Calculated properties

With r²SCAN+rVV10 on rev-vdW-DF2 geometries, we obtain for an ordered monolayer of the phosphonic acid C11H25O4P (R-PO(OH)2 → RPO3H* + H*, R = 11-hydroxyundecyl, H* on a surface anion) on bare m-ZrO2(-111) surface (2.25 molecules per nm², 1 per cell) (remark: not checked against measurements; protons moved, so the layer isn't quite the equation's product) a monolayer formation energy per molecule from the uncoated substrate and the vapor (negative values favorable) of -4.57 eV.